Computed values

gaseous MgCp(SiH3), name: (cyclopentadienyl)(silyl)magnesium; ωB97M-V//ωB97X-D3(BJ); Si 3p share of the orbital emptied by vertical ionization: 62 %; Mg 3s share of the orbital emptied by vertical ionization: 16 %; H 1s share of the orbital emptied by vertical ionization: 9 %; Si 3s share of the orbital emptied by vertical ionization: 5 %; share of the orbital emptied by vertical ionization that lies outside the free atoms' occupied shells: 6 %; root-mean-square radius of the orbital emptied by vertical ionization: 1.7 Å